DFT-PBEsol predicts that an O substitutional on N (next to 1 Ti and 5 Zr) in ordered Zr<sub>0.75</sub>Ti<sub>0.25</sub>N [I4/mmm] (1/16 substitution) has a DOS near E<sub>F</sub> (about ±0.4 eV) of 0.397 states/eV per atom.

DFT-HSE06 predicts that neutral antisite In on the Al sublattice in Al<sub>2</sub>InY<sub>5</sub> [Fmmm] (supercell size: 32 atoms) has a DOS near E<sub>F</sub> (about ±0.4 eV) of 0.677 states/eV per atom.